Q: What does DD-r²SCANH with spin-orbit coupling give for Mg₃Se₂S (#9)?
A: The computed bandgap is 4.7 eV.